DFT results

compound & symmetry & system & theory & remark & result \\
\hline
α-Ge & - & interstitial arsenic, 1×10²⁰ cm⁻³ of defects in the -1 charge state, neglecting phonon-carrier scattering & r2SCAN + T-matrix and Boltzmann transport & this method missed its lab check on dopants that give free carriers; rough, as an atom is too loosely held to be harmonic & lattice thermal conductivity κ$_{L}$ at 200 K 38.1 W m-1 K-1; lattice thermal conductivity κ$_{L}$ at 400 K 22.9 W m-1 K-1; lattice thermal conductivity κ$_{L}$ at 600 K 16.8 W m-1 K-1 \\
N on O's site in amorphous In-Zn oxide (In:Zn = 5:1) & - & at an O site originally bonded to In at 2.09 Å, In at 2.14 Å, In at 2.19 Å & HSE & a learned potential made the glass; not checked against measurements, and a related check on crystals missed; a single hole may be bound too weakly; one site in one model & (+/0) donor level below the conduction band -0.35 eV; (0/-) acceptor level below the conduction band 0.01 eV; (+/0) donor level above the valence band 2.19 eV; (0/-) acceptor level above the valence band 1.84 eV \\
amorphous InGaZnO4 of low density (4.75 g/cm³) & - & Zn atom (bonded to 3 O; 3.62 Å from the defect) at an O vacancy holding one H (charge +1; as H on metal; the missing O was bonded to 3 In; nearest metals In at 2.0 Å, In at 2.2 Å, In at 2.3 Å, Ga at 3.2 Å and Zn at 3.6 Å) & r²SCAN & such values missed their lab check; a learned potential made the glass & C_Q(⁶⁷Zn) 50.4 MHz; electric-field-gradient (EFG) asymmetry η 0.71 \\
pristine Ru(0001) & - & C atom (bonded to 2 H, N and C; one of 2 alike) of intact adsorbed trimethyl(pyrrolidino)silane, areal coverage of 0.99 per square nanometer & PBEsol ΔSCF on r2SCAN+rVV10 geometries & not checked against measurements & core-level C 1s binding-energy shift (relative to C bonded to 2 H, N and C in gaseous SiMe3(NC4H8), after adding the adsorbate-free surface's work function) -0.38 eV \\
amorphous silicon nitride with excess silicon and 13 at.% incorporated H (SiN:H, simulated as Si$_{52}$N$_{56}$H$_{16}$) & - & reaction Si-N + HF → Si-F + H-N of one molecule with one Si-N bond, one Si–N bond (1.75 Å) chosen for a low-lying TS, with 3 N and 1 Si around the attacked Si and 3 Si around the leaving N, whose other bonds lie at 113° and 116° to it & r2SCAN on r2SCAN+rVV10 geometries & the same calculation in r2SCAN+rVV10 missed its lab check on reaction energies; the glass is a bond-switching model; the attacked bond doesn't fully break & product-state energy with the free molecule plus empty glass as the zero of energy (negative = more stable) -0.72 eV \\
gas-phase reaction V(SiH3)Cl3 → VCl3 + SiH3 & - & - & a collision-limit estimate on CCSD(T)//PBE0-D3(BJ) & not checked against measurements; the program warned about an electronic state & log10 k$_{∞}$ (s⁻¹), upper bound, 200 °C -0.5; log10 k$_{∞}$ (s⁻¹), upper bound, 300 °C 2.7; log10 k$_{∞}$ (s⁻¹), upper bound, 400 °C 4.9 \\
amorphous In-Ga-Zn oxide (In:Ga:Zn = 2:1:1) & - & O atom (bonded to 1 In, 1 Ga and 1 Zn; to 1 In, 2 Ga and 1 Zn without the defect; 3.22 Å from the defect) at interstitial H (charge +1; as a hydroxyl; nearest metals Zn at 2.4 Å, Ga at 2.5 Å, In at 2.7 Å, Zn at 2.8 Å and Ga at 3.1 Å) & r²SCAN & not checked against measurements; a learned potential made the glass; without the cell's charged background, about 0.2 eV higher per unit of positive charge; with the core hole its sign may differ & initial-state chemical shift of the O 1s binding energy from its mean in the defect-free film -0.13 eV; O 1s binding energy shift in the initial-state approximation, relative to the same atom without the defect 0.00 eV \\
Si–N bond cleavage by H2O in the hydrogen-rich nitride or polysilazane cluster model SiH$_{2}$(NH$_{2}$)-NHSiH$_{3}$ in aqueous solution & - & 3 additional explicit water molecules, pure water, associative mechanism & LC-ωPBE-D3(BJ)/SMD//B3LYP-D4 & this method missed its lab check & free energy of the product complex with respect to the isolated reactants at 25 °C -34.9 kJ mol⁻¹ \\
reaction Ti(CH3)2Cp2* → Ti(cyclo[CCHCHCHCH])(CH3)2(Cp)* + H* on Al-terminated Al3Ti(110) precovered with 2.7 CH3CH(CH2)CH3 per nm² & - & 1.87 nm² of surface per periodic cell & RPBE//rev-vdW-DF2 & the program warned about an electronic state; an adsorbed state may be short-lived; it may split as it lands; the barrier may be too high, as the path starts above the reactants' lowest state; the reactant is unbound in this method, so this means little & activation barrier relative to the adsorbed reactant 2.10 eV \\
AlCl3 adsorbed on hydroxylated bixbyite Y2O3(111), with 3.1 bridging OH per nm² & - & coverage 0.52 per nm², intact & r2SCAN+rVV10 & - & shortest adsorbate–surface Cl–Y distance 2.95 Å; shortest adsorbate–surface Al–O distance 1.73 Å; shortest O-H···Cl hydrogen bond length, from surface H to acceptor Cl 2.41 Å; largest change in aluminum-chlorine bond length on adsorption 0.152 Å \\
TaSi$_{2}$(s) formation via TaF$_{5}$(g) + 13/4 SiH$_{4}$(g) → TaSi$_{2}$(s) + 5/4 SiF$_{4}$(g) + 13/2 H$_{2}$(g) & - & - & rev-vdW-DF2 & this method missed its lab check, putting depositions too far uphill & reaction energy (electronic) -2.91 eV; Δ$_{r}$G at 200 °C, p$_{i}$ = 1 bar for every gas -4.56 eV; Δ$_{r}$G at 300 °C, p$_{i}$ = 1 bar for every gas -4.87 eV; Δ$_{r}$G at 400 °C, p$_{i}$ = 1 bar for every gas -5.20 eV \\
a-InGaZnO (In:Ga:Zn = 1:1:2) & - & Ga atom (bonded to 4 O at 1.81 to 1.90 Å), defect-free quenched configuration #3 & LAK on r2SCAN geometries & such values missed their lab check; a learned potential made the glass & nuclear quadrupole coupling constant C_Q of ⁷¹Ga 30.5 MHz \\
bare Cu(111) surface & - & bis(cyclopentadienyl)ruthenium adsorbed on a full inhibitor layer of acetylacetone (enol) (bound by Hacac → C5H7O2* + ½ H2; 2.7 per nm²), less one molecule per cell,, cell footprint 1.48 nm² & transition-state theory on optB88-vdW//r2SCAN+rVV10 & not checked against measurements; with estimated vibrations & Arrhenius parameter E$_{a}$ of molecular desorption at 250 °C 1.01 eV; log10[k$_{des}$,mol (s⁻¹)] at 150 °C 4.3; log10[k$_{des}$,mol (s⁻¹)] at 250 °C 6.6; log10[k$_{des}$,mol (s⁻¹)] at 350 °C 8.1 \\
3C-CSi & F$\bar{4}$3m & oxygen replacing carbon, lowest-energy structure taken separately for each charge & HSE & a charge isn't stable at this strain; not checked against measurements & thermodynamic transition level ε(+1/0) relative to the valence band maximum at a hydrostatic volumetric strain of -1.5% 2.356 eV; thermodynamic transition level ε(+1/0) relative to the valence band maximum at a hydrostatic volumetric strain of +1.5% 2.289 eV; (+1/0) transition level above the valence band maximum under -2% biaxial (001) in-plane strain, for the lowest-energy orientation 2.272 eV; (+1/0) transition level above the valence band maximum under +2% biaxial (001) in-plane strain, for the lowest-energy orientation 2.096 eV; Fermi level above E$_{V}$ at which the stable charge state changes between +1 and 0, for the lowest-energy defect orientation at -1% strain under uniaxial stress along [110] 2.235 eV; Fermi level above E$_{V}$ at which the stable charge state changes between +1 and 0, for the lowest-energy defect orientation at +1% strain under uniaxial stress along [110] 2.229 eV \\
adsorbed SF$_{6}$ on Si(111):CH$_{3}$ with every surface Si site bearing one CH$_{3}$ & - & undissociated, 0.87 molecules/nm² & r2SCAN+rVV10 & - & E$_{def}$,surf 0.00 eV; energy cost of distorting the adsorbate from its free geometry to its adsorbed geometry 0.00 eV; interaction energy of the deformed adsorbate and surface -0.19 eV; E$_{ads}$,nl (nonlocal dispersion part of the adsorption energy) -0.14 eV \\
the gas-phase reaction Hf(SiH3)(OMe)3 → Hf(OMe)3 + SiH3 & - & - & PBE0-D3(BJ) & - & r(Hf-Si), leaving ligand, reactant geometry 2.744 Å; summed Wiberg-Mayer bond order to the departing ligand 0.84; relaxed force constant of the dissociating bond 109 N/m; sum of Bader atomic charges over the leaving ligand in the reactant -0.49 e; D$_{e}$ (frozen fragment geometries) 295 kJ mol⁻¹ \\